First-principles data

At the LAK on r2SCAN geometries level, a Ga atom (bonded to 4 O; 3.51 Å from the defect) at an O vacancy (charge +2; the missing O was bonded to 2 In and 1 Zn; nearest metals In at 1.9 Å, In at 2.3 Å, Zn at 2.4 Å, Ga at 3.4 Å and Ga at 3.5 Å) in amorphous InGaZnO4 (remark: such values missed their lab check; a learned potential made the glass; includes a lasting rearrangement of the glass; the sign means little, as η is near 1) shows a ⁷¹Ga NMR quadrupolar coupling parameter C_Q of -13.2 MHz.